GaInO₄Zn [P2/m, #10], Ga-O pair (Ga_Zn–Oᵢ), Ga and Zn ordered in rows, charge 0, spin 1/2, about C1 symmetry, nucleus: Zn with 6 O at 2.00 to 2.29 Å, 2.29 Å from the atom with the most spin
functional: DFT-HSE06
remark: this charge is never the stable one; the isotropic part lacks core polarization
⁶⁷Zn HFC tensor eigenvalue of least magnitude: -6.44 MHz
intermediate-magnitude principal value of the ⁶⁷Zn hyperfine tensor: -11.8 MHz
principal component of A(⁶⁷Zn) with the largest absolute value: -13.9 MHz